Simulation summary

DFT (r2SCAN) gives a W substitutional on Ta (W_Ta) in 1:2 ordered perovskite Ba3CaTa2O9 (1 out of 6) a net spin moment of the cell of 1 μB and a largest spin moment on one atom of 0.418 μB.

hybrid DFT (HSE06) gives a neutral In monovacancy (V_In) in cubic intermetallic GdCu4In (space group No. 216) (supercell size: 24 atoms) (remark: doubtful: the k-mesh, or the interpolation on it, may be too coarse) a net spin moment of the cell of 29.25 μB.

DFT (PBEsol) gives a neutral Mn antisite on the P site (Mn_P) in triclinic MnVP2O8F2 (space group No. 2) (supercell size: 28 atoms) a net spin moment of the cell of 10 μB and a largest spin moment on one atom of 3.242 μB.

MS-PBEl predicts that a Sn substitutional on P (Sn_P) (site 1 of 4) in monoclinic ordered GaP0.5As0.5 (space group No. 6) (1 out of 8) (remark: doubtful) has a net spin moment of the cell of 0.333 μB and a largest spin moment on one atom of 0.080 μB.

MVS predicts that a neutral Al vacancy (site 1 of 2) in InAl3P2As2 (space group Amm2) (32-atom cell) has a net spin moment of the cell of 1 μB and a largest spin moment on one atom of 0.171 μB.

DFT (PBEsol) predicts that Ca substituting for K in KAuH3 (space group I4/mmm) (1 in 8) (remark: doubtful) has a net spin moment of the cell of 0.327 μB and a largest spin moment on one atom of 0.014 μB.

DFT (r2SCAN) gives a Zn substitutional on Fe (Zn_Fe) in tetragonal intermetallic Fe2PtNi (space group No. 139) (1 out of 16) (remark: doubtful) a net spin moment of the cell of 53.66 μB.

DFT (r2SCAN) predicts that a neutral Zn monovacancy (V_Zn) (site 1 of 2) in orthorhombic ordered Mg0.5Zn0.5O (space group No. 21) (supercell size: 24 atoms) has a net spin moment of the cell of 2 μB and a largest spin moment on one atom of 0.449 μB.

revTPSS predicts that a Ni substitutional on Cr (Ni_Cr) in tetragonal MgCr2O4 (magnesium chromium oxide) (space group No. 141) (1 out of 8) (remark: doubtful: the moment doesn't fit the electron count, so bands are partly filled on this k-mesh) has a net spin moment of the cell of 1.422 μB and a largest spin moment on one atom of 2.725 μB.

DFT-LDA gives a neutral I monovacancy (V_I) in tetragonal Cd4AsSe2I (space group No. 121) (supercell size: 32 atoms) (remark: doubtful) a net spin moment of the cell of 0.000 μB and a largest spin moment on one atom of 0.000 μB.

DD-PBE0 gives a Zn substitutional on Al (Zn_Al) (site 2 of 4) in trigonal ordered AlTe0.5Se0.5 (space group No. 156) (1 out of 16) (remark: doubtful) a net spin moment of the cell of 0.500 μB and a largest spin moment on one atom of 0.041 μB.

DFT (PBEsol) gives La substituting for Ba (14-fold site) in Ba5Au2Bi (space group Fmmm) (1 in 20) (remark: doubtful: the moment doesn't fit the electron count, so bands are partly filled on this k-mesh) a net spin moment of the cell of 0.692 μB and a largest spin moment on one atom of 0.020 μB.

HLE16 gives a Bi substitutional on S (Bi_S) in tetragonal SrCuSF (space group No. 129) (1 out of 8) (remark: doubtful) a net spin moment of the cell of 0.994 μB.

DFT (r2SCAN) gives a neutral Cl monovacancy (V_Cl) in rhombohedral Na3InCl6 (sodium indium chloride) (space group No. 148) (supercell size: 30 atoms) a net spin moment of the cell of 1.002 μB and a largest spin moment on one atom of 0.353 μB.

HISS predicts that a Cl substitutional on C (Cl_C) (site 3 of 3) in trigonal Ti4Cr2C3N3 (space group No. 156) (1 out of 12) (remark: doubtful: the cells may be in different spin or electronic states, so their differences needn't come from the stated change) has a net spin moment of the cell of 18.58 μB.

DFT (r2SCAN) gives a neutral S monovacancy (V_S) (site 2 of 2) in rhombohedral KCrS2 (potassium chromium sulfide) (space group No. 160) (supercell size: 28 atoms) a net spin moment of the cell of 23 μB and a largest spin moment on one atom of 3.305 μB.

DFT (r2SCAN) predicts that a Te substitutional on Cl (Te_Cl) (site 1 of 3) in monoclinic WCl4 (tungsten chloride) (space group No. 12) (1 out of 24) has a net spin moment of the cell of 1 μB and a largest spin moment on one atom of 0.266 μB.

DD-RSH-CAM predicts that a Fe substitutional on Li (Fe_Li) in ilmenite LiNbO3 (1 out of 8) has a net spin moment of the cell of 3 μB and a largest spin moment on one atom of 3.717 μB.

DFT (r2SCAN) predicts that a Bi substitutional on Zr (Bi_Zr) in tetragonal ordered Hf0.75Zr0.25O2 (space group No. 121) (1 out of 5) has a net spin moment of the cell of 1 μB and a largest spin moment on one atom of 0.156 μB.

WC predicts that a Fe substitutional on vanadium (Fe_V) in hexagonal Ta2NbVN4 (tantalum niobium vanadium nitride) (space group No. 187) (1 out of 4) (remark: doubtful: the moment doesn't fit the electron count, so bands are partly filled on this k-mesh) has a net spin moment of the cell of 2.871 μB and a largest spin moment on one atom of 2.845 μB.

DFT (r2SCAN) predicts that a neutral W antisite on the Co site (W_Co) in orthorhombic intermetallic WRh2Co (space group No. 40) (supercell size: 32 atoms) (remark: doubtful) has a net spin moment of the cell of 8.208 μB.

BLYP+D3(BJ) gives a neutral Zn monovacancy (V_Zn) (next to 4 S) in tetragonal Cd3Zn3S4Se2 (space group No. 115) (supercell size: 24 atoms) (remark: doubtful) a net spin moment of the cell of 0.482 μB and a largest spin moment on one atom of 0.102 μB.

DFT-LDA predicts that Ni substituting for Sb (next to 3 Se and 3 Te) in Sb2Se2Te (space group R3m) (1 in 14) (remark: doubtful: the moment doesn't fit the electron count, so bands are partly filled on this k-mesh) has a net spin moment of the cell of 0.756 μB and a largest spin moment on one atom of 0.406 μB.

r²SCAN+D4 predicts that O substituting for F in CaF2 (space group Fm-3m) (12.5% O) has a net spin moment of the cell of 1 μB and a largest spin moment on one atom of 0.862 μB.

hybrid DFT (HSE06) gives a Gd substitutional on Ti (Gd_Ti) in tetragonal TiS2 (titanium sulfide) (space group No. 141) (1 out of 8) (remark: doubtful) a net spin moment of the cell of 7 μB and a largest spin moment on one atom of 6.855 μB.

rev-vdW-DF2 gives a Pb substitutional on In (Pb_In) (next to 4 P) in monoclinic ordered In0.5Ga0.5P0.75As0.25 (space group No. 8) (1 out of 8) (remark: doubtful) a net spin moment of the cell of 0.325 μB and a largest spin moment on one atom of 0.038 μB.

WC gives a Na substitutional on Mo (Na_Mo) in hexagonal MgMoN2 (magnesium molybdenum nitride) (space group No. 194) (1 out of 8) a net spin moment of the cell of 0.937 μB and a largest spin moment on one atom of 0.210 μB.

AM05 gives a neutral Ni-on-Cu antisite in Ni3CuO (space group Pm-3m) (40-atom cell) (remark: doubtful) a net spin moment of the cell of 2.303 μB.

PBEsol+U predicts that a Ni substitutional on Cr (Ni_Cr) in rhombohedral CrAuF6 (chromium gold fluoride) (space group No. 148) (1 out of 4) has a net spin moment of the cell of 8 μB and a largest spin moment on one atom of 2.245 μB.

DFT (r2SCAN) predicts that a Ni substitutional on Al (Ni_Al) in rhombohedral LaAlO3 (Ni doping level: 12.5%) has a net spin moment of the cell of 1 μB and a largest spin moment on one atom of 0.990 μB.

DFT (PBEsol) gives a neutral In monovacancy (V_In) (site 5 of 5) in orthorhombic In5GaP5Sb (space group No. 25) (supercell size: 24 atoms) (remark: doubtful) a net spin moment of the cell of 0.361 μB and a largest spin moment on one atom of 0.084 μB.

TM predicts that a Sb substitutional on Cu (Sb_Cu) in delafossite CuAlO2 (space group No. 166) (1 out of 13) has a net spin moment of the cell of 1.999 μB and a largest spin moment on one atom of 0.323 μB.